Compound  Symmetry  Case  Functional  Remark  ω_max(Γ) [cm-1]
Na2TlNbO4  I-42m  -2% biaxial strain in the (001) plane  DFT-r2SCAN  without LO-TO splitting  811
Li2Ga2SSe3  C2  -  DFT-r2SCAN  without LO-TO splitting  364
orthorhombic AgCu2PS4  Pmn2_1  [010] axis strained uniaxially by +0.8%  DFT-PBEsol  without LO-TO splitting  491
orthorhombic VFeRhPt  Pmmm  [001] axis strained uniaxially by +1%  PET-OMat-S (machine-learned potential)  without LO-TO splitting  223
tetragonal RhNi2AgAl4  P4/mmm  -  DFT-PBEsol  without LO-TO splitting  341
tetragonal Sc3Zr  P4/mmm  -  PET-OMat-S (machine-learned potential)  without LO-TO splitting  179
orthorhombic Al6P5As  C222  -  DFT-r2SCAN  without LO-TO splitting  455
Pb2ScNbO6  R-3  -  vdW-DF3-opt2  without LO-TO splitting  780
monoclinic Ca2MgN2  C2/m  -  DFT-r2SCAN  without LO-TO splitting  572
trigonal SrCuO6I  P312  +1.5% strain along [1-100], no Poisson relaxation  DFT-r2SCAN  without LO-TO splitting  698
monoclinic NaAgF2  P2_1/m  +2% strain along [100], no Poisson relaxation  DFT-r2SCAN  without LO-TO splitting  306
rhombohedral TlFeB2O6  R-3  constrained to the InFeB2O6 lattice  PET-OMat-S (machine-learned potential)  without LO-TO splitting  1221